Be3 Mn4 O12 Se1 Si3 (No. 218); r2SCAN+U; elastic stiffness constant C11: 170 GPa; elastic stiffness constant C12: 96.3 GPa; elastic stiffness constant C44: 54.3 GPa
C4 Ta2 Ti3 (No. 12); r2SCAN; elastic stiffness constant C11: 417 GPa; elastic stiffness constant C12: 117 GPa; elastic stiffness constant C13: 150 GPa; elastic stiffness constant C22: 464 GPa; elastic stiffness constant C23: 109 GPa; elastic stiffness constant C33: 495 GPa
Pd1 Rh1 Sc2 (No. 123); r2SCAN; elastic stiffness constant C11: 185 GPa; elastic stiffness constant C12: 101 GPa; elastic stiffness constant C13: 114 GPa; elastic stiffness constant C33: 180 GPa; elastic stiffness constant C44: 51.8 GPa; elastic stiffness constant C66: 43.6 GPa
Y8CuGa2 (C2/m); r2SCAN; elastic stiffness constant C44: 40.1 GPa; elastic stiffness constant C55: 15.7 GPa; elastic stiffness constant C66: 37.5 GPa; elastic stiffness constant C15: -1.2 GPa; elastic stiffness constant C25: 0.4 GPa; elastic stiffness constant C35: -4.6 GPa
Ba2Ca2Sb2S (I4/mmm); r2SCAN+rVV10; elastic stiffness constant C11: 93.9 GPa; elastic stiffness constant C12: 14.5 GPa; elastic stiffness constant C13: 12.2 GPa; elastic stiffness constant C33: 85.7 GPa; elastic stiffness constant C44: 16.7 GPa; elastic stiffness constant C66: 26.6 GPa
C3 Nb1 Ti5 (No. 12); r2SCAN; elastic stiffness constant C44: 99.0 GPa; elastic stiffness constant C55: 147 GPa; elastic stiffness constant C66: 94.9 GPa; elastic stiffness constant C15: -8.5 GPa; elastic stiffness constant C25: 11.3 GPa; elastic stiffness constant C35: -0.7 GPa
Ca1 In1 N1 Sr1 (No. 63); r2SCAN; elastic stiffness constant C44: 42.2 GPa; elastic stiffness constant C55: 28.3 GPa; elastic stiffness constant C66: 24.3 GPa
MgMnGe2O6 (C2/c); r2SCAN+U; elastic stiffness constant C46: 17.2 GPa
Ba1 Ni2 Sn1 (No. 59); r2SCAN; elastic stiffness constant C44: 9.9 GPa; elastic stiffness constant C55: 17.1 GPa; elastic stiffness constant C66: 28.2 GPa
Cu2MnGeS4 (Pmn21); r2SCAN; elastic stiffness constant C11: 121 GPa; elastic stiffness constant C12: 58.3 GPa; elastic stiffness constant C13: 50.2 GPa; elastic stiffness constant C22: 114 GPa; elastic stiffness constant C23: 50.0 GPa; elastic stiffness constant C33: 144 GPa
C₁₂H₂₄MnN₁₀O₁₀ (No. 2); r2SCAN+rVV10; elastic stiffness constant C45: -6.6 GPa; elastic stiffness constant C46: 0.9 GPa; elastic stiffness constant C56: -1.6 GPa
C₉H₁₅NO₇S (No. 1); r2SCAN+rVV10; elastic stiffness constant C24: 3.7 GPa; elastic stiffness constant C25: -1.1 GPa; elastic stiffness constant C26: 1.2 GPa; elastic stiffness constant C34: 4.3 GPa; elastic stiffness constant C35: -1.6 GPa; elastic stiffness constant C36: -0.3 GPa
Mn3O2(BO3) (Pbam); r2SCAN+U; elastic stiffness constant C44: 25.5 GPa; elastic stiffness constant C55: 38.4 GPa; elastic stiffness constant C66: 85.9 GPa
Ag6MoF12 (R-3); r2SCAN; elastic stiffness constant C11: 54.6 GPa; elastic stiffness constant C12: 45.5 GPa; elastic stiffness constant C13: 31.7 GPa; elastic stiffness constant C33: 48.0 GPa; elastic stiffness constant C44: 2.8 GPa; elastic stiffness constant C14: -0.4 GPa
Ta8Ru (I4/mmm); r2SCAN; elastic stiffness constant C11: 305 GPa; elastic stiffness constant C12: 158 GPa; elastic stiffness constant C13: 182 GPa; elastic stiffness constant C33: 296 GPa; elastic stiffness constant C44: 68.1 GPa; elastic stiffness constant C66: 59.1 GPa
TiSiTe (P4/nmm); r2SCAN+rVV10; elastic stiffness constant C11: 200 GPa; elastic stiffness constant C12: 49.8 GPa; elastic stiffness constant C13: 27.8 GPa; elastic stiffness constant C33: 39.3 GPa; elastic stiffness constant C44: 26.6 GPa; elastic stiffness constant C66: 85.0 GPa